Computed values

According to r2SCAN+rVV10 shifted to the HSE06 gap, ReCs<sub>2</sub>O<sub>2</sub>S<sub>2</sub> (C2/c) has a refractive index at 589 nm (at 3° from c) of 1.19, a refractive index at 589 nm (along b) of 1.39 and a refractive index at 589 nm (nearly perpendicular to the bc plane) of 1.92.
According to r2SCAN+rVV10 shifted to the HSE06 gap, C<sub>20</sub>H<sub>8</sub>O<sub>6</sub> (I4<sub>1</sub>md) has a refractive index at 589 nm (across c) of 2.21 and a refractive index at 589 nm (along c) of 1.73.
According to r2SCAN+U shifted to the HSE06 gap, divanadium trioxide (P-1) has a refractive index at 589 nm (at 34° from a) of 2.39, a refractive index at 589 nm (at 48° from c) of 2.58 and a refractive index at 589 nm (at 13° from b) of 2.63.
At the r2SCAN shifted to the HSE06 gap + SOC level, the tungsten molybdenum telluride W<sub>2</sub>MoTe<sub>6</sub> (P3m1) shows a refractive index at 589 nm (across c) of 4.72 and a refractive index at 589 nm (along c) of 3.71.
At the r2SCAN shifted to the HSE06 gap level, the lanthanum molybdenum nitride LaMoN<sub>3</sub> (Pm) shows a refractive index at 589 nm (at 24° from c) of 3.29, a refractive index at 589 nm (at 29° from a) of 3.86 and a refractive index at 589 nm (along b) of 4.23.
At the r2SCAN shifted to the HSE06 gap level, Na<sub>2</sub>SeF<sub>6</sub> (P-31m) shows a refractive index at 589 nm (across c) of 1.64 and a refractive index at 589 nm (along c) of 1.63.
At the r2SCAN+rVV10 shifted to the HSE06 gap level, K<sub>7</sub>O<sub>2</sub>I<sub>2</sub>Cl (I4/mmm) shows a refractive index at 589 nm (across c) of 1.71 and a refractive index at 589 nm (along c) of 1.72.
According to r2SCAN shifted to the HSE06 gap, the sodium palladium zirconium fluoride NaPdZr<sub>2</sub>F<sub>11</sub> (C2/m) has a refractive index at 589 nm (along c) of 1.50, a refractive index at 589 nm (nearly perpendicular to the ac plane) of 1.53 and a refractive index at 589 nm (nearly perpendicular to the bc plane) of 1.53.
According to r2SCAN+rVV10 shifted to the HSE06 gap, the cesium potassium telluride Cs<sub>3</sub>KTe<sub>2</sub> (P-4m2) has a refractive index at 589 nm (across c) of 2.02 and a refractive index at 589 nm (along c) of 2.03.
According to r2SCAN shifted to the HSE06 gap, the rubidium rhodium oxide Rb<sub>4</sub>RhO<sub>4</sub> (I4/m) has a refractive index at 589 nm (across c) of 2.20 and a refractive index at 589 nm (along c) of 1.76.
According to r2SCAN+rVV10 shifted to the HSE06 gap, K5AuO2Te (P4/mmm) has a refractive index at 589 nm (across c) of 1.83 and a refractive index at 589 nm (along c) of 1.99.
At the r2SCAN+rVV10 shifted to the HSE06 gap level, the cesium erbium yttrium telluride Cs<sub>3</sub>ErY<sub>2</sub>Te<sub>6</sub> (C2/m) shows a refractive index at 589 nm (perpendicular to the ab plane) of 2.60, a refractive index at 589 nm (along a) of 2.78 and a refractive index at 589 nm (along b) of 2.78.
At the r2SCAN+U shifted to the HSE06 gap level, BiMnO<sub>5</sub>As (P-1) shows a refractive index at 589 nm (nearly perpendicular to the ac plane) of 2.02, a refractive index at 589 nm (at 36° from c) of 2.05 and a refractive index at 589 nm (at 43° from a) of 2.09.
According to r2SCAN shifted to the HSE06 gap, the lithium protactinium plutonium oxide Li<sub>2</sub>PaPuO<sub>6</sub> (R-3) has a refractive index at 589 nm (across c) of 2.15 and a refractive index at 589 nm (along c) of 2.19.
At the r2SCAN shifted to the HSE06 gap level, Mo<sub>2</sub>K<sub>3</sub>O<sub>7</sub>Br (P6<sub>3</sub>/mmc) shows a refractive index at 589 nm (across c) of 1.91 and a refractive index at 589 nm (along c) of 1.82.
According to r2SCAN+rVV10 shifted to the HSE06 gap, the sodium cerium neptunium selenide Na<sub>3</sub>CeNp<sub>2</sub>Se<sub>6</sub> (C2/m) has a refractive index at 589 nm (nearly perpendicular to the ab plane) of 2.39, a refractive index at 589 nm (at 4° from a) of 2.84 and a refractive index at 589 nm (along b) of 3.26.
At the r2SCAN shifted to the HSE06 gap level, KAuF6 (R-3m) shows a refractive index at 589 nm (across c) of 1.70 and a refractive index at 589 nm (along c) of 1.75.
According to r2SCAN shifted to the HSE06 gap, the sodium strontium yttrium hydride NaSrYH<sub>6</sub> (P3) has a refractive index at 589 nm (across c) of 1.99 and a refractive index at 589 nm (along c) of 2.01.
At the r2SCAN shifted to the HSE06 gap level, the mercury cadmium oxide HgCd<sub>2</sub>O<sub>3</sub> (R-3m) shows a refractive index at 589 nm (across c) of 2.29 and a refractive index at 589 nm (along c) of 2.62.
According to r2SCAN+U shifted to the HSE06 gap, Cu2NiV3(PO4)6 (P1) has a refractive index at 589 nm (at 45° from c) of 1.92, a refractive index at 589 nm (at 58° from a) of 2.04 and a refractive index at 589 nm (at 35° from b) of 2.16.
According to r2SCAN shifted to the HSE06 gap, Ca4SbPO (I4mm) has a refractive index at 589 nm (across c) of 3.21 and a refractive index at 589 nm (along c) of 2.89.
At the r2SCAN shifted to the HSE06 gap level, the calcium magnesium tungsten nitride CaMg<sub>2</sub>WN<sub>4</sub> (Pmn2<sub>1</sub>) shows a refractive index at 589 nm (along a) of 2.28, a refractive index at 589 nm (along b) of 2.28 and a refractive index at 589 nm (along c) of 2.29.
According to r2SCAN+U shifted to the HSE06 gap, BaNiRuO6 (C2) has a refractive index at 589 nm (at 16° from c) of 2.73, a refractive index at 589 nm (at 15° from a) of 3.57 and a refractive index at 589 nm (along b) of 3.76.
According to r2SCAN shifted to the HSE06 gap, o-lithium tetrahydridoborate has a refractive index at 589 nm (along a) of 1.56, a refractive index at 589 nm (along b) of 1.58 and a refractive index at 589 nm (along c) of 1.56.
According to r2SCAN+U shifted to the HSE06 gap, LaFe<sub>4</sub>Cm<sub>3</sub>O<sub>12</sub> (Pm) has a refractive index at 589 nm (along b) of 2.35, a refractive index at 589 nm (at 31° from a) of 2.38 and a refractive index at 589 nm (at 31° from c) of 2.38.
At the r2SCAN+U shifted to the HSE06 gap level, Li3CoO3 (P-1) shows a refractive index at 589 nm (at 41° from a) of 1.83, a refractive index at 589 nm (at 39° from b) of 1.99 and a refractive index at 589 nm (nearly perpendicular to the ab plane) of 2.09.
According to r2SCAN+rVV10 shifted to the HSE06 gap, C<sub>2</sub>HN<sub>3</sub>PbS (Pbca) has a refractive index at 589 nm (along a) of 2.18, a refractive index at 589 nm (along b) of 2.25 and a refractive index at 589 nm (along c) of 2.35.
At the r2SCAN shifted to the HSE06 gap level, NaCeSiS4 (P21/m) shows a refractive index at 589 nm (perpendicular to the ab plane) of 2.04, a refractive index at 589 nm (along b) of 2.07 and a refractive index at 589 nm (at 3° from a) of 2.11.
According to r2SCAN shifted to the HSE06 gap + SOC, the calcium lead selenide CaPbSe<sub>2</sub> (P4/mmm) has a refractive index at 589 nm (across c) of 3.81 and a refractive index at 589 nm (along c) of 3.96.
At the r2SCAN+rVV10 shifted to the HSE06 gap level, the rubidium lead bismuth antimonide Rb<sub>2</sub>Pb<sub>2</sub>BiSb (P3m1) shows a refractive index at 589 nm (across c) of 4.01 and a refractive index at 589 nm (along c) of 2.83.
According to r2SCAN shifted to the HSE06 gap, EuCa<sub>3</sub>N<sub>2</sub>I<sub>2</sub> (Pm) has a refractive index at 589 nm (at 15° from a) of 2.49, a refractive index at 589 nm (at 31° from c) of 2.57 and a refractive index at 589 nm (along b) of 2.65.
At the r2SCAN shifted to the HSE06 gap level, AlRaSi<sub>5</sub>O<sub>2</sub>N<sub>7</sub> (P1) shows a refractive index at 589 nm (at 32° from c) of 1.92, a refractive index at 589 nm (at 53° from b) of 1.94 and a refractive index at 589 nm (at 19° from a) of 1.95.